Simulation summary

* SbTeSe4 in P2/m, no. 10: r²SCAN+rVV10 reflectance at 450 nm 51 %, reflectance at 550 nm 51 %, reflectance at 633 nm 47 %, reflectance at 650 nm 46 %
* Ba2PtCu3Sb4 in P-4m2, no. 115: r2SCAN meta-GGA zz component of the Ba electric-field-gradient tensor in its principal axis system -1.57 ×10²¹ V/m², electric field gradient asymmetry η at the barium nucleus 0.73, magnitude of the Ba quadrupole coupling constant 8.96 MHz, highest-frequency Ba NQR line 4.86 MHz
* Tl2HgPaBr6 in P1, no. 1: r²SCAN+rVV10 energy separation to the next valence band of the same spin 1.52 eV, energy separation between the spin-up and spin-down valence-band maxima 1.55 eV
* TbPtSn in P-62m, no. 189: r2SCAN meta-GGA plasma energy ħω_p 2.88 eV, root mean square (RMS) electron velocity on the Fermi surface 4.91 ×10⁵ m/s, resistivity–mean free path product (ρλ) 29.9 ×10⁻¹⁶ Ω m², ħω_p,min 2.26 eV, maximum plasma frequency 3.84 eV, ρλ product along the best axis 16.7 ×10⁻¹⁶ Ω m²
* Cs2RbVCl6 in Fm-3m, no. 225: r²SCAN+U+rVV10 shifted to the HSE06 gap long-wavelength index of refraction 1.67, high-frequency relative permittivity 2.80, n(589 nm) 1.70, Abbe's number 34, photon energy at which the direct absorption coefficient reaches 1 μm⁻¹ 3.20 eV, theoretical absorption onset energy minus bandgap 0.14 eV
* EuMgRh in P-62m, no. 189: r2SCAN meta-GGA n(Eu 5d) per atom summed over filled states 1.9, centroid of the occupied Eu 5d PDOS (E_F = 0) -2.04 eV, n(Eu 4f) per atom summed over filled states 6.8, centroid of the occupied Eu 4f PDOS (E_F = 0) -0.32 eV, n(Rh 4d) per atom summed over filled states 8.7, centroid of the occupied Rh 4d PDOS (E_F = 0) -1.88 eV
* NaPmTe2 in R-3m, no. 166: r²SCAN+rVV10 splitting of the top two valence bands 0.00 eV
* Sr3Au4Zn4 in Immm: r2SCAN meta-GGA ρλ along the worst axis 18.3 ×10⁻¹⁶ Ω m²
* La2W2Si2C in C2/m, no. 12: r2SCAN meta-GGA plasma energy ħω_p 2.32 eV, root mean square (RMS) electron velocity on the Fermi surface 4.08 ×10⁵ m/s, resistivity–mean free path product (ρλ) 39.9 ×10⁻¹⁶ Ω m², ħω_p,min 2.13 eV, maximum plasma frequency 2.54 eV, ρλ product along the best axis 33.7 ×10⁻¹⁶ Ω m²
* La2NiCuBi4 in P-4m2, no. 115: r²SCAN+rVV10 DOS at the Fermi level (SOC included) 0.48 per eV per atom
* Ba2TiIrO6 in Fm-3m, no. 225: r2SCAN meta-GGA bulk modulus B 187 GPa
* CsCl-type TmCd in Pm-3m: r2SCAN meta-GGA n(Tm 5d) per atom summed over filled states 2.4, centroid of the occupied Tm 5d PDOS (E_F = 0) -1.80 eV, n(Cd 4d) per atom summed over filled states 9.9, centroid of the occupied Cd 4d PDOS (E_F = 0) -9.04 eV